## amorphous In-Zn oxide (In:Zn = 5:1), O atom (bonded to 3 In; 3.83 Å from the defect) at an O vacancy holding two H (charge 0; as two H on metals; the missing O was bonded to 2 In and 1 Zn; nearest metals Zn at 1.9 Å, In at 2.2 Å, In at 2.4 Å, Zn at 3.2 Å and In at 3.4 Å)
r2SCAN results
remark: such values missed their lab check; a learned potential made the glass; the structure isn't a minimum in HSE06
¹⁷O quadrupolar coupling constant C_Q: 4.98 MHz
quadrupolar asymmetry: 0.41